DFT results

Task: estimate the r2SCAN+SOC result for Pt2Ni5Co5 [C2/m, monoclinic].
Answer: magnetic anisotropy constant 1.19 MJ/m³, magnetic anisotropy energy 0.10 meV per magnetic atom, magnetic anisotropy field 2.6 T, magnetic hardness parameter 1.04 and bound on the energy product 274 kJ/m³

Task: estimate the r2SCAN with HSE06 band edges result for the CdZnTe2 (001)–platinum interface (remark: this method failed a lab check: a barrier's change between two contacts on one III–V crystal; this method failed a lab check: a barrier's change between two nitrides or other such compounds on Si or Ge).
Answer: electron barrier 0.49 eV and hole barrier 0.99 eV

Task: estimate the hybrid DFT (HSE06) result for MgNaRb2F6 [Fm-3m, cubic].
Answer: sizes of the largest moments within atomic spheres (F) 0.17 μB

Q: What does r2SCAN with HSE06 band edges give for Ta_{Hf} in orthorhombic-I HfO2 (in the growth that favours it most)?
A: The formation energy with Fermi level at valence band top (charge +1) is -3.90 eV, the formation energy with Fermi level at valence band top (charge 0) is 0.85 eV and the formation energy with Fermi level at valence band top (charge -1) is 5.99 eV.

Task: estimate the DFT (r2SCAN) result for the 193Ir nuclear gamma resonance (NGR) spectrum of Ir2Ni [I4/mmm, tetragonal].
Answer: quadrupole splitting (Ir) 0.53 mm/s, field gradient Vzz (Ir) 3.41 ×10²¹ V/m² and field gradient's asymmetry (Ir) 0.00

Task: estimate the DFT (r2SCAN) result for Pd4YLa2Ge3 [P-4m2, tetragonal].
Answer: shear modulus 19.6 GPa and universal anisotropy index 1.2

Q: What does r2SCAN+rVV10 with HSE06 band edges give for Mo_{V} in orthorhombic V2O5 [Pmmn, orthorhombic] (remark: further charges may be stable)?
A: The emission peak if radiative (hole capture at charge 0) is 2.21 eV.

Task: estimate the DFT (r2SCAN) result for YRuPtGe2 [I-4m2].
Answer: field gradient Vzz (Pt) 3.51 ×10²¹ V/m² and field gradient's asymmetry (Pt) 0.00

Task: estimate the hybrid DFT (HSE06) result for Al2NiAc3O9 [P-3m1, trigonal].
Answer: calculated band gap 0.69 eV

Q: What does HSE06+SOC give for free holes in Ge5As2Te8 [P-3m1, trigonal]?
A: The Seebeck coefficient at 300 K (doping 1e+21 per cm³) is 29 μV/K.

Q: What does DFT (r2SCAN) give for PtRhWV [Pmmm, orthorhombic]?
A: The field gradient Vzz (W) is 1.89 ×10²¹ V/m² and the field gradient's asymmetry (W) is 0.83.

Q: What does r2SCAN with HSE06 band edges give for Al on Si's site in Ag2SiO3 [P212121] (in equilibrium with the phases into which the crystal would decompose) (remark: further charges may be stable)?
A: The formation energy with Fermi level in mid gap is 0.81 eV.

Task: estimate the DFT (r2SCAN) result for the 197Au nuclear gamma resonance (NGR) spectrum of Au2ScSb [P4/mmm, tetragonal].
Answer: quadrupole splitting (Au) -0.73 mm/s, field gradient Vzz (Au) -6.53 ×10²¹ V/m² and field gradient's asymmetry (Au) 0.59

Task: estimate the DFT (r2SCAN) result for ZnBa2 [Cmc21, orthorhombic].
Answer: plasma frequency 1.78 eV, rms Fermi velocity 2.82 ×10⁵ m/s, resistivity times mean free path 47.3 ×10⁻¹⁶ Ω m², lowest plasma frequency 0.91 eV, highest plasma frequency 2.78 eV and resistivity times mean free path along best axis 20.8 ×10⁻¹⁶ Ω m²

Task: estimate the DFT (r2SCAN) result for the 193Ir nuclear gamma resonance (NGR) spectrum of IrNi2S4 [Imma, orthorhombic].
Answer: quadrupole splitting (Ir) -1.68 mm/s, field gradient Vzz (Ir) -10.9 ×10²¹ V/m² and field gradient's asymmetry (Ir) 0.09

Task: estimate the r2SCAN+U+rVV10 result for MnS2O8 [C2/m, monoclinic] (at 300 K).
Answer: median free path (heat carriers) 14 nm, median speed (heat carriers) 3.7 km/s and median lifetime (heat carriers) 3.3 ps